At the r²SCAN+rVV10 level, rhombohedral TiTeH₂ in R3̄m shows a lowest Γ-point phonon frequency excluding acoustic modes (imaginary reported as negative) of 49.57 cm-1.

According to rev-vdW-DF2, monoclinic Pd₈Pt₂NbTa in C2/m has a calculated VBM–CBM gap of 0.00 eV.

According to PBEsol, trigonal MoZrC in P31m (in the TiMoC lattice) has a near-Fermi-level density of states (DOS, window half-width ≈ 0.2 eV) of 0.549 states/eV per atom.

According to GLLB-SC, cubic zinc fluorotitanate (ZnTiF₆) in Fm3̄m ((001) in-plane biaxial strain of +3%) has a calculated VBM–CBM gap of 7.21 eV.